Simulation summary

crystal, case, method, remark, segregation energy from a substitutional site in bulk Al (negative if bound) [eV]
Al (fcc) sigma-3 (112)[1-10] symmetric tilt grain boundary containing Cu, "solute swapped for an Al atom 0.5 Å from the plane of the boundary, one per 0.78 nm² of boundary area", r2SCAN meta-GGA, this method missed its lab check, -0.06